the gas-phase dissociative ionization e⁻ + Co(CO)2(NO)(py) → Co(CO)(NO)(py)⁺ + CO + 2 e⁻, py: pyridine by PBE0-D3(BJ)//ωB97X-D3(BJ) (remark: not checked against measurements) => thermochemical threshold energy at 0 K 7.59 eV
β-Si₃N₄(0001) functionalized with NH₂ at 6.0/nm² and NH at 6.0/nm², band of the bend of NH bonded to two Si (one mode per cell) at the reacting site after the step N-HfCl3* + N2H4 → N-HfCl2(NHNH2)* + HCl (earlier: HfCl4 binds at N-H and loses Cl as HCl), cell area 1.5 nm² by PBEsol (remark: not checked against measurements; the product may have lower forms) => infrared intensity (per cell, field normal to the surface) 2.6 km/mol
decomposition of surface-bound SiH₂Cl₂ to surface-bound SiHCl₂ and H on Si-terminated IrSi(011) (b < a < c) bearing an Ir precoverage of 19.1 per nm², surface cell area 1.57 nm² by harmonic transition-state theory on rev-vdW-DF2 (remark: this method missed its lab check on clean surfaces' barriers; the surface itself rearranges; it may split as it lands; the saddle is mainly another motion than the bond's breaking) => log10 of the forward rate constant in s⁻¹ (200 °C) 11.3, log10 of the forward rate constant in s⁻¹ (300 °C) 11.5, log10 of the forward rate constant in s⁻¹ (400 °C) 11.6
clean Mo(110) + 1.2 N/nm², recoil ejection of MoN from the surface, outward normal recoil on the MoN moiety as a whole, bridging ligands shared with neighbours included, surface coordination 10 Mo-Mo/3 N-Mo, Mo 1.10 Å down from the highest atom, 0.84 nm² surface cell, 0 K, 9.319 eV, one trajectory, ejecta defined as the kicked atoms with ligands still bound, less any that have separated by r2SCAN molecular dynamics => rise of the departing fragment (at 14.29 fs) 0.55 Å, rise of the departing fragment (at 28.73 fs) 1.00 Å, rise of the departing fragment (at 46.93 fs) 1.50 Å, rise of the departing fragment (at 63.65 fs) 2.00 Å, rise of the departing fragment (at 83.3 fs) 2.51 Å, rise of the departing fragment (at 114.18 fs) 3.02 Å
monoclinic zirconia, complex of a silicon dopant on a zirconium site and a carbon dopant on an oxygen site, charge +1, spin 1/2, on the O site with 4 Zr at a mean 2.21 Å, about C1 symmetry, nucleus: Zr with 7 O at 2.02 to 2.41 Å, 3.39 Å from the atom with the most spin by PBEsol on HSE06 geometries (remark: this charge is never the stable one; the isotropic part lacks core polarization) => axial ⁹¹Zr hyperfine coupling b (A∥ = a + 2b) -2.00 MHz
conversion of surface-bound WO₂Cl₂ and AlH₂ into surface-bound AlH₂Cl and WO₂Cl on W(110) by optB88-vdW//rev-vdW-DF2 (remark: this method puts whole depositions too far uphill; a pose with a barely broken bond is lower) => reaction energy (each species adsorbed separately) -0.67 eV
reaction ZrCpCl2* + Al(CH3)2Cl2* → Zr(CH3)CpCl2* + Al(CH3)Cl2* on Al-terminated D023-ZrAl3(110) by optB88-vdW//rev-vdW-DF2 (remark: the same calculation in rev-vdW-DF2 missed its lab check) => activation barrier from the separately adsorbed reactants 1.65 eV
monoclinic hafnium oxide (P2₁/c), complex of a vacant oxygen site and a lutetium dopant on a hafnium site, global-minimum configuration found for each charge state by HSE06 (remark: not checked against measurements) => lowest principal value of the elastic dipole (positive if it expands the crystal) (charge +1, Fermi level at the valence band top) 2.6 eV, middle principal value of the elastic dipole (positive if it expands the crystal) (charge +1, Fermi level at the valence band top) 6.0 eV, highest principal value of the elastic dipole (positive if it expands the crystal) (charge +1, Fermi level at the valence band top) 6.8 eV
2H-WS2 (P63/mmc) with Te on 6.25% of the S sites (2.3×10²¹ cm⁻³), bulk layered crystal, periodic array of neutral dopants, at the undoped r2SCAN+rVV10 lattice, no spin-orbit coupling by r2SCAN on r2SCAN+rVV10 geometries (remark: not checked against measurements) => band velocity relative to the undoped band's (corrected for the array's band folding, conduction band, at the level that one electron per dopant would reach) 1.12, spectral weight kept by the unfolded band (conduction band, at the level that one electron per dopant would reach) 93 %, share of the band on Te (conduction band, at the level that one electron per dopant would reach) 3.3 %, share of the band on the replaced atom before doping (conduction band, at the level that one electron per dopant would reach) 2.6 %
SiH₃CH₃(ads) → CH₃(ads) + SiH₃(ads) on Si-terminated MoSi₂(112) (tetragonal phase) precovered with 5.6×10¹⁴ I atoms/cm², surface cell area 1.24 nm² by r2SCAN+rVV10//rev-vdW-DF2 (remark: the same calculation in rev-vdW-DF2 missed its lab check on clean surfaces' barriers; the barrier may be far too high, as the path may not begin at the reactant's lowest pose; the surface itself rearranges; the layer rearranges into a higher form than its reference, and a lower one may exist; the search may have missed a lower arrangement of the layer; the clean surface was searched harder than the layer; it binds differently on the clean surface) => energy of the transition state less that on the clean surface, both relative to the gas 1.02 eV
excess Au atom dissolved in methylated organosilicate (SiCOH), one –CH3 per Si, charge state 0, averaged over the lowest-energy site in each cell by PBEsol on r2SCAN geometries (remark: not checked against measurements; the glass is a bond-switching model) => solution energy (against bulk Au) 3.00 eV, solution energy (against a free Au atom) -0.74 eV
reaction MoH(NH3)Cp2* → Mo(NH3)Cp2* + H* on Mo/N-terminated β-Mo2N(001) by optB88-vdW//rev-vdW-DF2 (remark: this method puts whole depositions too far uphill; an adsorbate's ring lies on the surface, and has nearly left its metal) => reaction energy (each species adsorbed separately) 0.02 eV